Simulation summary

BaZnOS (space group Pca2_1, no. 29)
functional: r2SCAN
shear modulus: 29.4 GPa
Young's modulus: 72.3 GPa
Poisson ratio: 0.23
density: 4.93 g/cm³
hydrostatic bulk modulus: 41.7 GPa
universal anisotropy index: 1.9